Computed values

Cu₇Te in Fm3̄m by PET-MAD-S 1.6 (machine-learned potential) → longitudinal speed of sound in a polycrystal 4.308 km/s, transverse speed of sound in a polycrystal 2.035 km/s, elastic Debye temperature 288.1 K